Simulation summary

When Cd2MgSSe2 (P3m1) is calculated with BEEF-vdW (remark: doubtful: the gap is so narrow that the bands may be inverted), the hole mass (harmonic mean over directions) is 0.593 m_e.
When FeO6Pb2Ta (I4/m) is calculated with r2SCAN (remark: not the ground state), the lowest optical phonon at the zone centre (negative if imaginary) is -73.10 cm⁻¹.
When Fe4IrTi (F-43m) (collinear uudd ordering) is calculated with r²SCAN+SOC (remark: doubtful), the energy relative to the parallel start is 314.7 meV per Fe atom.
We ran DD-PBE0 on CaGeSe2 (Fd-3m) and found that its computed band gap is 2.3 eV.